compound  system  theory  remark  Gibbs energy of the product complex relative to the separated reactants (25 °C) [kJ/mol]
reaction of the silicon oxynitride model cluster Si(OSiH3)3-NHSiH3 with aqueous HF2⁻ to break the Si–N bond  associative pathway, 3 additional explicit waters, etchant concentration 1 mol/L  LC-ωPBE-D3(BJ)/SMD//B3LYP-D4  this method missed its lab check  -9.1
the aqueous cleavage of the Si-N bond of Si(NH2)F2-NH2 (a cluster model of silicon nitride) by OH⁻  3 further explicit waters, etchant at 1 mol/L, associative path  ωB97M-V/SMD//B3LYP-D4  this method missed its lab check  -79.1
the aqueous cleavage of the Si-N bond of Si(NHSiH3)F2-NHSiH3 (a cluster model of silicon nitride) by water  3 further explicit waters, in pure water, associative path  ωB97M-V/C-PCM//B3LYP-D4  this method missed its lab check  -21.5
HF2⁻-induced splitting of SiH(OH)2-GeH3 (SiGe model cluster) at its Si–Ge bond under aqueous conditions  associative pathway, 3 additional explicit waters, etchant concentration 1 mol/L  LC-ωPBE-D3(BJ)/SMD//B3LYP-D4  this method missed its lab check  -82.8
the aqueous cleavage of the Si-O bond of Si(OSiH3)2F-OSiH3 (a cluster model of SiO2) by two HF  3 further explicit waters, etchant at 1 mol/L, its parts already together, associative path  ωB97M-V/C-PCM//B3LYP-D4  this method missed its lab check  36.1
aqueous cleavage of the Si-O bond of Si(CH2SiH3)(OH)2-OSiH3 (a cluster model of a low-k film or a silane's monolayer) by H3PO4  associative pathway, 3 additional explicit waters, etchant concentration 1 mol/L  r2SCAN-D4/SMD//B3LYP-D4  this method missed its lab check  13.3
HF-mediated Ge–O bond scission in the GeO2 model cluster GeCl(OH)2-OGeH3 in water  associative pathway, 3 additional explicit waters, etchant concentration 1 mol/L  r2SCAN-D4/SMD//B3LYP-D4  this method missed its lab check  2.7
the aqueous cleavage of the Ge-O bond of Ge(OH)3-OGe(OH)3 (a cluster model of GeO2) by acid hydrolysis with H3O⁺  3 further explicit waters, etchant at 1 mol/L, associative path  PBE0-D3(BJ)/SMD//B3LYP-D4  this method missed its lab check; probably too high, as the hydronium must stay beside the bond  26.4
aqueous-phase attack of the HF2⁻ ion that cleaves the Si–N bond of Si(OH)3-N(SiH3)2 (a cluster representing silicon nitride)  associative pathway, 3 additional explicit waters, etchant concentration 1 mol/L  PBE0-D3(BJ)/SMD//B3LYP-D4  this method missed its lab check  -27.1
H2SO4-mediated Ga–As bond scission in the GaAs model cluster Ga(OH)2(H2O)-AsH2 in water  microsolvated by 3 additional H2O, c(preassociated etchant) = 1 mol/L, entering ligand first adds to the metal center  PBE0-D3(BJ)/SMD//B3LYP-D4  this method missed its lab check; includes the metal's uptake of water; the metal may hold too few waters  -29.6
B–O bond breaking by HF2⁻(aq) in the B(OH)2-OSi(OH)3 cluster model of borosilicate glass  associative pathway, 3 additional explicit waters, etchant concentration 1 mol/L  LC-ωPBE-D3(BJ)/SMD//B3LYP-D4  this method missed its lab check  18.6
the aqueous cleavage of the Si-Ge bond of SiH2(GeH3)-GeH3 (a cluster model of SiGe) by F⁻  3 further explicit waters, etchant at 1 mol/L, associative path  r2SCAN-D4/SMD//B3LYP-D4  this method missed its lab check  -5.7
aqueous reaction of water with the B2O3 model cluster B(OH)2-OB(OH)2 that breaks the B–O bond  associative pathway in pure water, 3 extra explicit H2O  ωB97M-V/C-PCM//B3LYP-D4  this method missed its lab check  5.9
HF2⁻-induced splitting of In(OH)2(H2O)-NHIn(OH)2(H2O) (InN model cluster) at its In–N bond under aqueous conditions  plus 3 explicit H2O, etchant conc. 1 M, route beginning with attachment of the incoming group to the metal  ωB97M-V/C-PCM//B3LYP-D4  this method missed its lab check; includes the metal's uptake of water; the metal may hold too few waters; forms with a further bridge, which can be much lower, were left out  -74.7
aq. H2O2 oxidation of Ge(SiH3)(OH)2-SiH3 (Ge-Si bond, SiGe cluster model)  1 further explicit water, etchant at 1 mol/L, multistep oxidation  r2SCAN-D4/SMD//B3LYP-D4  this method missed its lab check  -437.9
aqueous cleavage of the Hf-O bond of Hf(OH)3-OZr(OH)3 (a cluster model of doped or mixed HfO2) by F⁻  plus 3 explicit H2O, etchant conc. 1 M, route beginning with attachment of the incoming group to the metal  LC-ωPBE-D3(BJ)/SMD//B3LYP-D4  this method missed its lab check; includes the metal's uptake of water; the metal may hold too few waters; forms with a further bridge, which can be much lower, were left out  -66.8